First-principles data

rhombohedral CaMgTi₂O₆ [R3] was studied in r2SCAN+U, where its average volume per atom equals 11.1 Å³ per atom. monoclinic Ta₂PdSe₄S₂ [C2/m] was studied in r2SCAN+rVV10, where its heat of formation equals -0.85 eV/atom. Within r2SCANh, monoclinic HfV₃O₉ [P2₁/c] (remark: the magnetic order is undecided) is found to have a total magnetic moment per atom of 0.00 Bohr magnetons per atom. Within G0W0 from r2SCAN, before the exciton, rutile titanium dioxide is found to have a theoretical QP gap E_g (G₀W₀, no e–h interaction) of 3.39 eV. Ca3AlAs3 [Pnma] was studied in r2SCANh, where its average volume per atom equals 24.5 Å³ per atom. Within r2SCANh, BaCu4S4 [P-3m1] is found to have a total magnetic moment per atom of 0.00 Bohr magnetons per atom. Within HSE06+D3, InGeSe [R-3m] is found to have a theoretical VBM–CBM gap of 0.79 eV. monoclinic NaErCl₄ [P2/c] was studied in r²SCAN, where its heat of formation equals -2.46 eV/atom. The (101̄4) surface of rhombohedral Zr₂Mn₃Ir [R3̄m] was studied in r²SCAN, where its specific surface energy equals 2.17 J/m2. rhombohedral Zn₈GaTi₇F₄₈ [R3̄] was studied in r2SCAN0, where its heat of formation equals -3.28 eV/atom. Within r²SCAN, ErTa3C4 [Cmmm] is found to have a heat of formation of -0.70 eV/atom. Within r2SCAN+U, the (201̄) surface of monoclinic KFeTi₃O₈ [Cm] is found to have a cation-site H₂O adsorption energy of -0.84 eV, a cation-site NH₃ adsorption energy of -0.55 eV and a relative energy of adsorption ΔE_ad(H₂O) − ΔE_ad(NH₃) at a surface metal or metalloid ion of -0.29 eV. The (110) surface of monoclinic Mg₁₇GaAl₁₁ [Cm] was studied in r²SCAN, where its r2SCAN E_ads(NH₃, molecular) equals -0.92 eV. orthorhombic Sr₂Cu₃O₅ [Cmmm] was studied in r2SCAN+U, where its largest site-resolved magnetic moment equals 0.58 μB, its magnetization equals 0.00 T and its E(lowest non-FM order) − E(FM) equals -148 meV per magnetic atom. The (20-25) surface of AgAsF6 [R-3] was studied in r2SCAN+rVV10 (remark: a learned potential puts a cut that couldn't be used 0.35 J/m² lower), where its electron affinity (semilocal DFT) equals 4.48 eV and its VBM depth below vacuum (semi-local functional) equals 7.26 eV. Within a hydrogen-like model (on r2SCAN+rVV10's band mass), a Li substitutional on Ge in monoclinic Sc₂GeTe₄ [C2/m] (remark: a hydrogen-like estimate) is found to have an E_A − E_V of 0.00 eV and an ionization energy of the deepest defect level, measured from the nearer band edge of 0.00 eV.